{"formula": "short-circuited metal-ferroelectric-metal capacitor of P4mm PbTiO3(001) with RuO2-terminated SrRuO3(001) as the metal", "case": "17 cation planes thick, ending in PbO, cubic perovskite SrRuO3 strained to fit the film, abrupt single-domain model, with Ba in place of all the outermost cations at its top interface, polarized away from the top interface, planes counted from the interface that the polarization points away from", "xc": "r2SCAN+rVV10", "remark": "not checked against measurements", "cation–anion polar displacement along the film normal in cation plane 7 [Å]": 0.26, "cation–anion polar displacement along the film normal in cation plane 8 [Å]": 0.22, "cation–anion polar displacement along the film normal in cation plane 9 [Å]": 0.26, "cation–anion polar displacement along the film normal in cation plane 10 [Å]": 0.22, "cation–anion polar displacement along the film normal in cation plane 11 [Å]": 0.26, "cation–anion polar displacement along the film normal in cation plane 12 [Å]": 0.22}
{"formula": "wurtzite AlN(0001) thin-film capacitor with its top and bottom Pt(111) electrodes shorted together", "case": "12 cation monolayers numbered in the direction of the polarization, single-domain state, abrupt contacts to face-centred cubic Pt strained onto the film", "xc": "r2SCAN+rVV10", "remark": "not checked against measurements; an electrode reconstructed", "cation–anion polar displacement along the film normal in cation plane 7 [Å]": 0.59, "cation–anion polar displacement along the film normal in cation plane 8 [Å]": 0.59, "cation–anion polar displacement along the film normal in cation plane 9 [Å]": 0.59, "cation–anion polar displacement along the film normal in cation plane 10 [Å]": 0.59, "cation–anion polar displacement along the film normal in cation plane 11 [Å]": 0.59, "cation–anion polar displacement along the film normal in cation plane 12 [Å]": 0.62}
{"formula": "short-circuited Pt(001)/PbTiO3(001)/Pt(001) capacitor with a tetragonal P4mm film", "case": "25 cation planes thick, ending in TiO2, fcc Pt strained to fit the film, abrupt single-domain model, planes counted from the interface that the polarization points away from", "xc": "r2SCAN+rVV10", "remark": "not checked against measurements", "cation–anion polar displacement along the film normal in cation plane 7 [Å]": 0.33, "cation–anion polar displacement along the film normal in cation plane 8 [Å]": 0.45, "cation–anion polar displacement along the film normal in cation plane 9 [Å]": 0.33, "cation–anion polar displacement along the film normal in cation plane 10 [Å]": 0.45, "cation–anion polar displacement along the film normal in cation plane 11 [Å]": 0.33, "cation–anion polar displacement along the film normal in cation plane 12 [Å]": 0.45}
{"formula": "wurtzite Al0.67Sc0.33N(0001) thin-film capacitor with its top and bottom Pt(111) electrodes shorted together", "case": "8 cation planes thick, ordered alloy with zigzag chains of the rarer cation, fcc Pt strained to fit the film, abrupt single-domain model, with Mg in place of all the outermost cations at its top interface, polarized toward the top interface, polarity named as it started, planes counted from the interface that the polarization points away from", "xc": "r2SCAN+rVV10", "remark": "not checked against measurements; the film didn't stay uniform, so its phase and any polarization are only the starting ones", "cation–anion polar displacement along the film normal in cation plane 7 [Å]": 0.45, "cation–anion polar displacement along the film normal in cation plane 8 [Å]": 0.15}